Computed values

In2O3(111) (bixbyite, clean surface), S atom (in SH; bonded to H, and to 2 In of the surface) of reacted H2S (split into SH (on In) and H (on O)), θ = 0.56 nm⁻² by PBEsol ΔSCF on r2SCAN+rVV10 geometries (remark: its lab check passed, but had no case like this; other products may be lower) → S 2p3/2 BE (vs. E_vac of the adsorbate-free surface, one-point calibration to experiment) 167.42 eV
0.25 ML O(fcc)/Ir(111)-(2×2), S atom (bonded to O and 2 Cl, and to Ir of the surface) of intact adsorbed SOCl2, θ = 0.98 nm⁻² by RPBE ΔSCF on r2SCAN+rVV10 geometries (remark: at best metastable, as a reacted form is lower) → S 2p3/2 BE (vs. EF, one-point calibration to experiment) 165.60 eV
clean Ta(110), S atom (bonded to H and C, and to 2 Ta of the surface) of intact adsorbed EtSH, θ = 0.81 nm⁻² by r2SCAN ΔSCF on r2SCAN+rVV10 geometries (remark: its lab check passed, but had no case like this; at best metastable, as a reacted form is lower) → S 2p3/2 BE (vs. EF, one-point calibration to experiment) 163.78 eV
bare Pnma-NiSi(010) (shortest cell edge along b), S atom (bonded to H and C, and to Ni of the surface) of intact adsorbed BuSH, θ = 0.89 nm⁻² by PBEsol ΔSCF on r2SCAN+rVV10 geometries (remark: its lab check passed, but had no case like this; the thin slab distorts; the surface is metastable, as it has a lower form; at best metastable, as a reacted form is lower) → S 2p3/2 BE (vs. EF, one-point calibration to experiment) 163.64 eV
zinc-blende ZnS(110) at 1 ML H2S (one per top Zn), a third of it split into SH and H, surface S atom (bonded to H and Zn, and to O of the adsorbate; donating an H bond to S; 0.2 Å below the adsorbate-free surface's top heavy atom) beside reacted atomic O (turned into OH (with H from the slab, on S)), θ = 0.82 nm⁻² by r2SCAN ΔSCF on r2SCAN+rVV10 geometries (remark: its lab check passed, but had no case like this; the surface is metastable, as it has a lower form; other products may be lower; less sure, as electrons probably drifted into a level that the hole pulls down) → S 2p3/2 BE (vs. E_vac of the adsorbate-free surface, one-point calibration to experiment) 169.47 eV, ΔBE(S 2p3/2) vs. the substrate peak 3.10 eV, relaxation contribution to the S 2p3/2 chemical shift with respect to the substrate peak 0.67 eV
fluorinated monoclinic HfO2(-111), with 18.3 F per nm², S atom (bonded to H and C, and to Hf of the surface) of intact adsorbed BuSH, coverage 0.76 per nm² by HSE06 ΔSCF on r2SCAN+rVV10 geometries (remark: its lab check passed, but had no case like this; the surface is metastable, as it has a lower form; a bond of the surface opens) → S 2p3/2 BE (vs. E_vac of the adsorbate-free surface, one-point calibration to experiment) 169.80 eV
(101) face of alpha-cristobalite SiO2 with 2.4 O-bound trimethylsilyl groups and 2.4 OH groups per square nanometre, S atom (in COS; bonded to C) of reacted COS (turned into C2H3OS (with CH3 from the slab, on Si)), θ = 0.61 nm⁻² by HSE06 ΔSCF on r2SCAN+rVV10 geometries (remark: its lab check passed, but had no case like this; one of several forms of this termination; other products may be lower) → S 2p3/2 BE (vs. E_vac of the adsorbate-free surface, one-point calibration to experiment) 167.17 eV
Si(100)-(2×1), with one OH and one H on each dimer, and every OH on the same side of the row, S atom (in COS; bonded to C) of reacted COS (inserted into a surface Si-Si bond), coverage 0.85 per nm² by r2SCAN ΔSCF on r2SCAN+rVV10 geometries (remark: its lab check passed, but had no case like this; the surface is metastable, as it has a lower form; other products may be lower; less sure, as electrons probably drifted into a level that the hole pulls down) → S 2p3/2 BE (vs. E_vac of the adsorbate-free surface, one-point calibration to experiment) 166.15 eV
bare Co(0001), S atom (in F2S; bonded to 2 F, and to 3 Co of the surface) of reacted SF4 (split into F2S (on Co) and 2 × F (on Co)), coverage 1.19 per nm² by PBEsol ΔSCF on r2SCAN+rVV10 geometries (remark: its lab check passed, but had no case like this; other products may be lower) → S 2p3/2 BE (vs. EF, one-point calibration to experiment) 164.64 eV
ZrO2(-111) (monoclinic, clean surface), S atom (bonded to H and C, and to Zr of the surface; donating an H bond to O) of intact adsorbed MeSH, θ = 0.75 nm⁻² by r2SCAN ΔSCF on r2SCAN+rVV10 geometries (remark: its lab check passed, but had no case like this; at best metastable, as a reacted form is lower) → S 2p3/2 BE (vs. E_vac of the adsorbate-free surface, one-point calibration to experiment) 168.55 eV
pristine TiN (100) facet, S atom (in SH; bonded to H, and to 2 Ti of the surface) of the adsorbed product of the step H2S → SH* + H* (H2S dissociates at a bond to H), θ = 0.86 nm⁻² by r2SCAN ΔSCF on r2SCAN+rVV10 geometries (remark: its lab check passed, but had no case like this; the product may have lower forms) → S 2p3/2 BE (vs. EF, one-point calibration to experiment) 161.82 eV